Computed values

famatinite Cu3SbS4 (space group No. 121) by r²SCAN → bulk modulus B 77 GPa
tetragonal WBi3 (space group No. 129) by r²SCAN+rVV10 → mass per unit volume 11.61 g/cm3, energy above the lowest-energy combination of other phases 73 meV per atom, E_coh 3.94 eV per atom, Fermi-level density of states 0.47 per eV per atom
monoclinic Co3ZrO5 (space group No. 7) by r²SCAN+U → largest local moment 2.46 μB, energy of the lowest non-ferromagnetic order relative to the ferromagnetic state -55 meV per magnetic atom
orthorhombic Cr2Ge (space group No. 62) by r²SCAN → ΔH_f -0.02 eV per atom
tetragonal cuprous selenide (Cu2Se) (space group No. 96) by r²SCAN → shear modulus 30 GPa, Young's modulus of elasticity 80 GPa
tetragonal NbV4Ga3 (space group No. 123) by r²SCAN → ΔH_f -0.27 eV per atom
rhombohedral Al3C2N (space group No. 166) by r²SCAN → V/N 10.9 Å³/atom
orthorhombic Sc2Ga3N5 (space group No. 31) by r²SCAN → magnetization M 0.00 μB/atom
Ti4BeN2 (space group Cmcm) by r²SCAN → magnetization M 0.00 μB/atom
monoclinic NiCoScF7 (space group No. 14) by r²SCAN+U → mass per unit volume 4.42 g/cm3, energy above the lowest-energy combination of other phases 16 meV per atom
orthorhombic HfAsSe (space group No. 71) by r²SCAN+D4 → calculated energy band gap 0.00 eV
HgGeBr4 (space group P21/m), no spin by r²SCAN+rVV10 → V/N 31.0 Å³/atom
triclinic ScNbO3 (space group No. 1) by r²SCAN → ΔH_f -3.25 eV per atom
MgIn2SiN4 (space group I-4) by r²SCAN → mass per unit volume 5.46 g/cm3, energy above the lowest-energy combination of other phases 58 meV per atom, E_coh 4.47 eV per atom
monoclinic Pd8AuAl2(40-3) (space group No. 12) by r²SCAN → E_vac − E_F 4.88 eV
ZnNi2ZrO5 (space group Pmma) by r²SCAN+U → mass per unit volume 5.90 g/cm3, energy above the lowest-energy combination of other phases 73 meV per atom